Computed values

We ran LDA on TaZr4Zn3 (P4/mmm) (remark: doubtful: it includes the strain energy of another functional's geometry) and found that its formation energy per atom is -0.19 eV per atom.